At the optB88-vdW level, monoclinic Sn₂HfS₅Se (Cm) ([001] axis strained by -4.5%, remaining dimensions unchanged) shows an E_strain of 10.35 meV per atom and a tension-positive uniaxial stress of -3.363 GPa. At the r2SCAN+D3(BJ)-ATM level, tetragonal CuFr₅O₂Te (P4/mmm) ((110) biaxial strain, ε = -3%) shows an E_strain of 7.669 meV per atom and an average in-plane stress (tensile positive) of -1.085 GPa. According to PET-MAD-S 1.6 (machine-learned potential), tetragonal ScMgNO (P4/mmm) (uniaxially strained by -2.4% along [001]) has an E_strain of 6.395 meV per atom and a tension-positive uniaxial stress of -8.339 GPa. At the PBEsol level, rhombohedral Zn₂ScSbO₆ (R3) (uniaxially strained by +3.6% along [0001]) shows an E_strain of 8.383 meV per atom and a tension-positive uniaxial stress of 6.819 GPa. According to r2SCAN+SOC, PbSn2ZnS4 (Cm) (+1.5% biaxial strain in the (100) plane) has an E_strain of 1.636 meV per atom and an average in-plane stress (tensile positive) of 0.669 GPa. At the Stillinger-Weber (force field) level, tetragonal ordered ZnS₀.₅Te₀.₅ (P4̄m2) ([001] axis strained by +1.6%, remaining dimensions unchanged) shows an E_strain of 2.017 meV per atom and a tension-positive uniaxial stress of 1.647 GPa. According to r2SCAN+D4, tetragonal GaZn₂PN₄ (I4̄) (ε_biax = +3% in the (001) plane, all other strains zero) has an E_strain of 24.60 meV per atom and an average in-plane stress (tensile positive) of 11.72 GPa. According to PET-OMat-S (machine-learned potential), CoPdNi4 (Cmmm) (+1.5% biaxial strain in the (001) plane) has an E_strain of 3.583 meV per atom and an average in-plane stress (tensile positive) of 3.178 GPa. At the PET-MAD-S 1.6+D3(BJ) (machine-learned potential) level, trigonal AlGaInAs₃ (P3m1) (uniaxially strained by -1.5% along [0001]) shows an E_strain of 2.121 meV per atom and a tension-positive uniaxial stress of -1.823 GPa. At the PBEsol level, orthorhombic AlBNP (Pmc2₁) ((100) biaxial strain, ε = +1.5%) shows an E_strain of 5.818 meV per atom and an average in-plane stress (tensile positive) of 5.424 GPa. At the PET-OMat-S+D3(BJ) (machine-learned potential) level, orthorhombic ordered Hg₀.₇₅Zn₀.₂₅S₀.₅Te₀.₅ (Pmm2) ((001) biaxial strain, ε = +1.2%) shows an E_strain of 0.961 meV per atom and an average in-plane stress (tensile positive) of 0.449 GPa. At the PBEsol level, Pb3CdTe4 (Pmmm) (+2% biaxial strain in the (001) plane) shows an E_strain of 6.860 meV per atom and an average in-plane stress (tensile positive) of 1.669 GPa. According to PET-OMat-S+D3(BJ) (machine-learned potential), 3R-WS₂ (R3m) (uniaxially strained by +0.5% along [112̄0]) has an E_strain of 0.272 meV per atom and a tension-positive uniaxial stress of 1.029 GPa. According to HISS, alpha′-InAg₃ (uniaxially strained by +0.5% along [111]) (remark: doubtful: the k-mesh, or the interpolation on it, may be too coarse) has an E_strain of 0.198 meV per atom and a tension-positive uniaxial stress of 0.666 GPa. According to r2SCAN+rVV10, monoclinic MgSbO₂F (P2₁/m) (uniaxially strained by +1% along [001]) has an E_strain of 0.359 meV per atom and a tension-positive uniaxial stress of 0.889 GPa. According to WC, 2H delafossite AlCuO₂ ((112̄0) biaxial strain, ε = -3.6%) has an E_strain of 42.78 meV per atom and an average in-plane stress (tensile positive) of -20.07 GPa.